ωB97M-V/SMD//B3LYP-D4 run on 3rd TS for Si-N cleavage with OH⁻(aq) as the etching species and the SiF3-N(CH3)SiH3 cluster standing in for SiCN, 3 further explicit waters, etchant at 1 mol/L, associative path; at this point: H transfer finished: bond order (Wiberg) of the Si–N linkage to the departing fragment = 0.39, IAO net charge q(Si) of the central atom = 1.97 e, intrinsic atomic orbital (IAO) charge of the departing nitrogen = -0.80 e
ωB97M-V/SMD//B3LYP-D4 run on the third transition state in the aqueous cleavage of the Si-N bond of Si(NHSiH3)2(NH2)-NHSiH3 (a cluster model of silicon nitride) by water (helped by NH3), 3 further explicit waters, etchant at 1 mol/L, associative path; at this point: H transfer finished: bond order (Wiberg) of the Si–N linkage to the departing fragment = 0.48, IAO net charge q(Si) of the central atom = 1.73 e, intrinsic atomic orbital (IAO) charge of the departing nitrogen = -1.02 e
ωB97M-V/SMD//B3LYP-D4 run on first intermediate in the aqueous cleavage of the Si-N bond of Si(OSiH3)3-NHSiH3 (a cluster model of silicon oxynitride) by H2F3⁻, 3 further explicit waters, etchant at 1 mol/L, associative path; at this point: adduct finished: bond order (Wiberg) of the Si–N linkage to the departing fragment = 0.71, IAO net charge q(Si) of the central atom = 1.84 e, intrinsic atomic orbital (IAO) charge of the departing nitrogen = -1.16 e, Wiberg bond index of the newly formed Si–F bond = 0.42
ωB97M-V/SMD//B3LYP-D4 run on third transition state in the aqueous cleavage of the Si-N bond of Si(OPO(OH)2)(OH)2-NHSiH3 (a cluster model of nitride in phosphoric acid) by two HF, 3 further explicit waters, etchant at 1 mol/L, its parts already together, associative path; at this point: Si-N breaks finished: bond order (Wiberg) of the Si–N linkage to the departing fragment = 0.19, IAO net charge q(Si) of the central atom = 1.95 e, intrinsic atomic orbital (IAO) charge of the departing nitrogen = -0.98 e
ωB97M-V/SMD//B3LYP-D4 run on second transition state in the aqueous cleavage of the Si-N bond of Si(CH3)(OH)2-NHSiH3 (a cluster model of SiCN) by HF with HCl, 3 further explicit waters, etchant at 1 mol/L, its parts already together, associative path; at this point: Si-N breaks finished: bond order (Wiberg) of the Si–N linkage to the departing fragment = 0.19, IAO net charge q(Si) of the central atom = 1.84 e, intrinsic atomic orbital (IAO) charge of the departing nitrogen = -0.99 e
ωB97M-V/SMD//B3LYP-D4 run on third transition state in the aqueous cleavage of the Si-N bond of Si(OH)3-NHSi(OH)3 (a cluster model of silicon nitride) by HF2⁻ with NH4⁺, 3 further explicit waters, etchant at 1 mol/L, its parts already together, associative path; at this point: Si-N breaks finished: bond order (Wiberg) of the Si–N linkage to the departing fragment = 0.21, IAO net charge q(Si) of the central atom = 1.93 e, intrinsic atomic orbital (IAO) charge of the departing nitrogen = -1.00 e
ωB97M-V/SMD//B3LYP-D4 run on the intermediate in the aqueous cleavage of the Si-N bond of Si(OPO(OH)2)(OH)2-NHSiH3 (a cluster model of nitride in phosphoric acid) by F⁻ with NH4⁺, 3 further explicit waters, etchant at 1 mol/L, its parts already together, associative path; at this point: adduct finished: bond order (Wiberg) of the Si–N linkage to the departing fragment = 0.42, IAO net charge q(Si) of the central atom = 1.90 e, intrinsic atomic orbital (IAO) charge of the departing nitrogen = -0.95 e, Wiberg bond index of the newly formed Si–F bond = 0.52
ωB97M-V/SMD//B3LYP-D4 run on the fourth transition state in the aqueous cleavage of the Si-N bond of Si(NH2)(OH)2-N(SiH3)2 (a cluster model of silicon nitride) by two HF, 3 further explicit waters, etchant at 1 mol/L, its parts already together, associative path; at this point: 3 H transfers finished: bond order (Wiberg) of the Si–N linkage to the departing fragment = 0.53, IAO net charge q(Si) of the central atom = 1.84 e, intrinsic atomic orbital (IAO) charge of the departing nitrogen = -1.26 e
ωB97M-V/SMD//B3LYP-D4 run on the third transition state in the aqueous cleavage of the Si-N bond of Si(CH3)(NH2)2-NHSiH3 (a cluster model of SiCN) by two HF, 3 further explicit waters, etchant at 1 mol/L, its parts already together, associative path; at this point: Si-F forms finished: bond order (Wiberg) of the Si–N linkage to the departing fragment = 0.75, IAO net charge q(Si) of the central atom = 1.72 e, intrinsic atomic orbital (IAO) charge of the departing nitrogen = -1.20 e, Wiberg bond order (WBO) of the forming silicon–fluorine bond = 0.09
ωB97M-V/SMD//B3LYP-D4 run on fourth transition state in the aqueous cleavage of the Si-N bond of SiF2-NH in the ring SiF2NH(SiH2NH)3 (a cluster model of silicon nitride) by water, 3 further explicit waters, in pure water, associative path; at this point: Si-N breaks finished: bond order (Wiberg) of the Si–N linkage to the departing fragment = 0.20, IAO net charge q(Si) of the central atom = 1.94 e, intrinsic atomic orbital (IAO) charge of the departing nitrogen = -0.98 e
ωB97M-V/SMD//B3LYP-D4 run on the second transition state in the aqueous cleavage of the Si-N bond of Si(NH2)3-NH2 (a cluster model of silicon nitride) by HF, no further explicit waters, etchant at 1 mol/L, associative path; at this point: Si-N breaks finished: bond order (Wiberg) of the Si–N linkage to the departing fragment = 0.12, IAO net charge q(Si) of the central atom = 1.83 e, intrinsic atomic orbital (IAO) charge of the departing nitrogen = -0.85 e
ωB97M-V/SMD//B3LYP-D4 run on third transition state in the aqueous cleavage of the Si-N bond of Si(OSi(OH)3)(OH)2-NHSiH3 (a cluster model of nitride with silica on it) by F⁻ with NH4⁺, 3 further explicit waters, etchant at 1 mol/L, its parts already together, associative path; at this point: H transfer finished: bond order (Wiberg) of the Si–N linkage to the departing fragment = 0.36, IAO net charge q(Si) of the central atom = 1.88 e, intrinsic atomic orbital (IAO) charge of the departing nitrogen = -0.94 e
ωB97M-V/SMD//B3LYP-D4 run on second transition-state structure of F⁻-induced Si-N bond rupture in aqueous Si(NH2)2(OH)-NHSiH3 (Si₃N₄ cluster), 6 further explicit waters, etchant at 1 mol/L, associative path; at this point: H transfer finished: bond order (Wiberg) of the Si–N linkage to the departing fragment = 0.49, IAO net charge q(Si) of the central atom = 1.79 e, intrinsic atomic orbital (IAO) charge of the departing nitrogen = -1.05 e
ωB97M-V/SMD//B3LYP-D4 run on fourth transition state in the aqueous cleavage of the Si-N bond of Si(NH2)(OH)2-N(SiH3)2 (a cluster model of silicon nitride) by F⁻ with NH4⁺, 3 further explicit waters, etchant at 1 mol/L, its parts already together, associative path; at this point: Si-N breaks finished: bond order (Wiberg) of the Si–N linkage to the departing fragment = 0.16, IAO net charge q(Si) of the central atom = 1.85 e, intrinsic atomic orbital (IAO) charge of the departing nitrogen = -1.14 e
ωB97M-V/SMD//B3LYP-D4 run on the fourth transition state in the aqueous cleavage of the Si-N bond of Si(NH2)F2-NHSiH3 (a cluster model of silicon nitride) by H3PO4 with H3O⁺, 3 further explicit waters, etchant at 1 mol/L, its parts already together, associative path; at this point: H transfer finished: bond order (Wiberg) of the Si–N linkage to the departing fragment = 0.47, IAO net charge q(Si) of the central atom = 1.89 e, intrinsic atomic orbital (IAO) charge of the departing nitrogen = -0.92 e
ωB97M-V/SMD//B3LYP-D4 run on fifth transition state in the aqueous cleavage of the Si-N bond of Si(NHSiH3)(NH2)2-NH2 (a cluster model of silicon nitride) by HF with H3PO4, 3 further explicit waters, etchant at 1 mol/L, its parts already together, associative path; at this point: Si-N breaks finished: bond order (Wiberg) of the Si–N linkage to the departing fragment = 0.04, IAO net charge q(Si) of the central atom = 1.90 e, intrinsic atomic orbital (IAO) charge of the departing nitrogen = -0.88 e
ωB97M-V/SMD//B3LYP-D4 run on second intermediate in the aqueous cleavage of the Si-N bond of SiF2-NH in the ring SiF2NH(SiH2NH) (a cluster model of silicon nitride) by HF, 3 further explicit waters, etchant at 1 mol/L, associative path; at this point: adduct finished: bond order (Wiberg) of the Si–N linkage to the departing fragment = 0.40, IAO net charge q(Si) of the central atom = 1.97 e, intrinsic atomic orbital (IAO) charge of the departing nitrogen = -0.98 e
ωB97M-V/SMD//B3LYP-D4 run on first transition structure in the reaction where HF cleaves the Si–N bond of SiF3–NHSi(NH2)3 (a molecular model of silicon nitride) in water, 3 further explicit waters, etchant at 1 mol/L, associative path; at this point: Si-F forms finished: bond order (Wiberg) of the Si–N linkage to the departing fragment = 0.83, IAO net charge q(Si) of the central atom = 2.07 e, intrinsic atomic orbital (IAO) charge of the departing nitrogen = -1.23 e, Wiberg bond order (WBO) of the forming silicon–fluorine bond = 0.07
ωB97M-V/SMD//B3LYP-D4 run on first Si-N cleavage intermediate (silicon nitride cluster model Si(NHSiH3)(OH)2-NHSiH3, etching species HF2⁻, aqueous), 3 further explicit waters, etchant at 1 mol/L, associative path; at this point: adduct finished: bond order (Wiberg) of the Si–N linkage to the departing fragment = 0.75, IAO net charge q(Si) of the central atom = 1.81 e, intrinsic atomic orbital (IAO) charge of the departing nitrogen = -1.18 e, Wiberg bond index of the newly formed Si–F bond = 0.41
ωB97M-V/SMD//B3LYP-D4 run on second transition state for cleavage of the Si-N bond in the silicon nitride cluster model Si(NH2)2(OH)-NHSiH3 by aqueous OH⁻, 2 further explicit waters, etchant at 1 mol/L, associative path; at this point: Si-N breaks and 2 H transfers finished: bond order (Wiberg) of the Si–N linkage to the departing fragment = 0.42, IAO net charge q(Si) of the central atom = 1.74 e, intrinsic atomic orbital (IAO) charge of the departing nitrogen = -1.06 e
ωB97M-V/SMD//B3LYP-D4 run on first intermediate in the aqueous cleavage of the Si-N bond of SiF3-N(SiH3)2 (a cluster model of silicon nitride) by acetic acid, 3 further explicit waters, etchant at 1 mol/L, associative path; at this point: adduct finished: bond order (Wiberg) of the Si–N linkage to the departing fragment = 0.75, IAO net charge q(Si) of the central atom = 1.98 e, intrinsic atomic orbital (IAO) charge of the departing nitrogen = -1.34 e, Wiberg bond index of the newly formed Si–O bond = 0.57
ωB97M-V/SMD//B3LYP-D4 run on intermediate species in Si–N bond rupture through attack of H2PO4⁻ on Si(CH2SiH3)(OH)2-NHSiH3 (a molecular model of SiCN) in aqueous medium, 3 further explicit waters, etchant at 1 mol/L, associative path; at this point: adduct finished: bond order (Wiberg) of the Si–N linkage to the departing fragment = 0.33, IAO net charge q(Si) of the central atom = 1.75 e, intrinsic atomic orbital (IAO) charge of the departing nitrogen = -0.94 e
ωB97M-V/SMD//B3LYP-D4 run on third transition state in the aqueous cleavage of the Si-N bond of Si(OSiH3)(NH2)2-NHSiH3 (a cluster model of silicon oxynitride) by H2PO4⁻, 3 further explicit waters, etchant at 1 mol/L, associative path; at this point: Si-N breaks finished: bond order (Wiberg) of the Si–N linkage to the departing fragment = 0.08, IAO net charge q(Si) of the central atom = 1.85 e, intrinsic atomic orbital (IAO) charge of the departing nitrogen = -1.02 e